We ran PET-OMAD, anharmonic (SCPH), on a structure that the potential relaxed and DFT didn't on chalcopyrite AgAlSe₂ (temperature: 300) and found that its anharmonicity σ, without zero-point motion, at 300 K by SCPH in a learned potential is 0.28.